Simulation summary

TiS (space group P-6m2), gold at the titanium position (AuTi), 1 in every 18 substituted by r²SCAN+rVV10+SOC (remark: doubtful: it includes the strain energy of another functional's geometry) => substitution energy E_sub 4.79 eV
YZnSn (space group P63/mmc), calcium at the yttrium position (CaY) (next to 6 Zn), 1 in every 12 substituted by r²SCAN+D3(BJ)-ATM+SOC (remark: doubtful: it includes the strain energy of another functional's geometry) => substitution energy E_sub 0.46 eV